Simulation summary

compound & case & theory & remark & binding energy offset of the yttrium 3d5/2 photoemission peak from the substrate's own peak [eV] & initial-state term of ΔE$_{B}$(Y 3d5/2) relative to the substrate line [eV] & final-state contribution to the Y 3d5/2 core-level shift relative to the substrate peak [eV] \\
\hline
hydroxylated bixbyite Y2O3(111), with 3.1 bridging OH per nm² & surface Y atom (bonded to 5 O, and to O of the adsorbate; 1.5 Å below the adsorbate-free surface's top heavy atom; one of 3 alike) beside the adsorbed product of the step OH* + MeSO3H → O3SMe* + H2O, coverage 0.52 per nm² & r2SCAN ΔSCF on r2SCAN+rVV10 geometries & its lab check passed, but had no case like this; the product may have lower forms; less sure for a transition metal in a compound & 0.22 & 0.18 & 0.04 \\